Computed values

* trigonal Ti3TaSe8 in P-3m1, in the unit cell of Hf3TaSe8: HSE06 density of states within about 0.4 eV of the Fermi energy 0.335 states/eV per atom
* cubic In2Pd6B in Fm-3m: rVV10 (remark: doubtful: it includes the strain energy of another functional's geometry) E_form -0.41 eV/atom